Simulation summary

Calculations on an Ir atom (bonded to 5 C, and to 3 Ir of the surface) of intact adsorbed (1,5-cyclooctadiene)(ethylcyclopentadienyl)iridium on pristine iridium (111) substrate (coverage 0.63 per nm²) with r2SCAN ΔSCF on r2SCAN+rVV10 geometries (remark: its lab check passed, but had no case like this; partly dissociated, with a bond stretched by over 18%; less sure for a transition metal in a compound) yield an Ir 4f7/2 BE (vs. E$_{F}$, one-point calibration to experiment) of 60.83 eV, a binding energy offset of the iridium 4f7/2 photoemission peak from the substrate's own peak of 0.02 eV, an Ir 4f7/2 CLS in the initial-state approximation, relative to the substrate peak of -0.40 eV and an Ir 4f7/2 core-level shift from the substrate line (final-state part only) of 0.42 eV.